When monoclinic CuC6O2NH4 (P2_1/c, No. 14) is calculated with r²SCAN+rVV10, the formation energy from the elements is -0.23 eV/atom.
We ran DFT-r2SCAN on La3Mg2Ag3In (Amm2) and found that its cell volume per atom is 26.1 Å3/atom.
When tetragonal ordered InSb0.75P0.25 (I-42m, No. 121) is calculated with DFT-HSE06, the theoretical energy band gap is 0.51 eV.
When a neutral vacancy on the O sublattice in monoclinic barium lanthanum bismuth oxide Ba2LaBiO6 (C2/m, No. 12) is calculated with DFT-r2SCAN, the vacancy-induced Δμ_tot is 0.00 Bohr magnetons.
When monoclinic barium cadmium tin oxide Ba4CdSn11O16 (Pm, No. 6) is calculated with r²SCANh, the magnetic moment is 0.00 Bohr magnetons per atom.
When orthorhombic yttrium carbide Y3C2 (Fddd, No. 70) is calculated with r²SCAN+rVV10 (remark: the magnetic order is undecided), the magnetic moment is 0.20 Bohr magnetons per atom.
We ran DFT-r2SCAN on tetragonal titanium niobium carbide Ti4NbC4 (I4/m, No. 87) and found that its shear modulus is 159 GPa and its Young's modulus is 385 GPa.
When trigonal BaAg2MnV2O8(0001) (P-3, No. 147) is calculated with r²SCAN+U, the surface energy σ is 0.63 J/m2.